Simulation summary

Formula & Symmetry & Theory & CBM effective mass [m_e] \\
\hline
BaCaBiTaO6 & R3 & SOGGA11 & 1.15 \\
PdLaSb & F$\bar{4}$3m & hybrid DFT (HSE06) & 0.44 \\
PtZr$_2$S$_3$Se$_3$ & P3m1 & r2SCAN+D3(BJ) & 0.61 \\
Mg2SrS3 & P-3m1 & DFT (LDA) & 0.44 \\